- Cr3Ge2 (P-6m2): PET-OMat-S (machine-learned potential) elastic tensor component C44 57.48 GPa, isotropic Poisson ratio (VRH) 0.145, v_L (polycrystal) 4.749 km s⁻¹, speed of sound (shear waves, polycrystal) 3.061 km s⁻¹, elastic-constant Debye temperature T_D 413.5 K
- ordered Sn0.25Si0.25Ge0.5 (P-4m2): GGA-PBEsol elastic tensor component C44 50.18 GPa
- silver (Fm-3m): r²SCAN elastic tensor component C44 45.19 GPa; vs measured: C44 = 46.1 GPa (fcc, 298 K)
- InC (Fm-3m): GGA-PBE elastic tensor component C44 53.64 GPa, isotropic Poisson ratio (VRH) 0.300, v_L (polycrystal) 5.215 km s⁻¹, speed of sound (shear waves, polycrystal) 2.785 km s⁻¹, elastic-constant Debye temperature T_D 382.0 K
- ordered Sb1.5P0.5As2Ga (R3m): PET-OMat-S (machine-learned potential) (remark: doubtful: the cells may differ in a second way, such as a distortion that only some of them made, so their differences needn't come from the stated change) elastic tensor component C44 20.55 GPa, isotropic Poisson ratio (VRH) 0.279, v_L (polycrystal) 3.688 km s⁻¹, speed of sound (shear waves, polycrystal) 2.041 km s⁻¹, elastic-constant Debye temperature T_D 231.1 K
- CsPt2Te3 (R-3m): PET-OMat-S+D3(BJ) (machine-learned potential) elastic tensor component C44 8.92 GPa, isotropic Poisson ratio (VRH) 0.272, v_L (polycrystal) 2.317 km s⁻¹, speed of sound (shear waves, polycrystal) 1.296 km s⁻¹, elastic-constant Debye temperature T_D 135.2 K
- ReNb (Pm-3m), P = 4 GPa: GGA-PBE elastic tensor component C44 119.8 GPa, isotropic Poisson ratio (VRH) 0.295, v_L (polycrystal) 5.707 km s⁻¹, speed of sound (shear waves, polycrystal) 3.076 km s⁻¹, elastic-constant Debye temperature T_D 404.5 K
- BaPbF4 (R-3m): SevenNet-l3i5 (machine-learned potential) elastic tensor component C44 25.81 GPa, isotropic Poisson ratio (VRH) 0.330, v_L (polycrystal) 3.940 km s⁻¹, speed of sound (shear waves, polycrystal) 1.987 km s⁻¹, elastic-constant Debye temperature T_D 247.4 K
- Cs2SeBr3I3 (R3m): SevenNet-l3i5 (machine-learned potential) elastic tensor component C44 2.44 GPa, isotropic Poisson ratio (VRH) 0.328, v_L (polycrystal) 1.559 km s⁻¹, speed of sound (shear waves, polycrystal) 0.789 km s⁻¹, elastic-constant Debye temperature T_D 74.85 K
- MgCu2SnTe4 (I-4): PET-OMat-S (machine-learned potential) elastic tensor component C44 23.24 GPa, isotropic Poisson ratio (VRH) 0.324, v_L (polycrystal) 3.485 km s⁻¹, speed of sound (shear waves, polycrystal) 1.777 km s⁻¹, elastic-constant Debye temperature T_D 189.4 K
- ordered Mg0.5Zn0.5O (P3m1): SevenNet-l3i5 (machine-learned potential) elastic tensor component C44 42.39 GPa, isotropic Poisson ratio (VRH) 0.341, v_L (polycrystal) 6.574 km s⁻¹, speed of sound (shear waves, polycrystal) 3.231 km s⁻¹, elastic-constant Debye temperature T_D 467.6 K
- Cs2CuAsF6 (P4/mmm): GGA-PBEsol (remark: doubtful) elastic tensor component C44 18.04 GPa, isotropic Poisson ratio (VRH) 0.302, v_L (polycrystal) 3.536 km s⁻¹, speed of sound (shear waves, polycrystal) 1.883 km s⁻¹, elastic-constant Debye temperature T_D 241.0 K
- In5NP4 (R3m): MACE-MPA-0 (machine-learned potential) elastic tensor component C44 24.83 GPa, isotropic Poisson ratio (VRH) 0.324, empirical-model Hv 4.298 GPa, v_L (polycrystal) 4.749 km s⁻¹, speed of sound (shear waves, polycrystal) 2.424 km s⁻¹, elastic-constant Debye temperature T_D 278.7 K
- Cd2Ag3In3 (P-6m2): PET-MAD-S 1.6 (machine-learned potential) elastic tensor component C44 19.32 GPa
- Co2ZrPt2 (I4/mmm): MACE-MPA-0 (machine-learned potential) elastic tensor component C44 40.03 GPa, isotropic Poisson ratio (VRH) 0.400
- ordered Mg0.625Zn0.375Se (R3m): MACE-MPA-0+D3(BJ) (machine-learned potential) elastic tensor component C44 44.44 GPa